{"formula": "fluorinated C-type Y2O3(111), 9.3 F per nm²", "case": "etch step *YF2 + HCl(g) → *YF2-Cl + H (on 1 O) (HCl splitting its H-Cl bond), r(Y–O) 2.20, 2.22, 2.28 and 2.33 Å, r(Y–F) 2.29 and 2.38 Å in the initial state, 1.94 nm² cell", "xc": "r2SCAN+rVV10", "remark": "the surface has many forms, and lower ones may exist", "new Y-Cl bond length in the product [Å]": 2.63}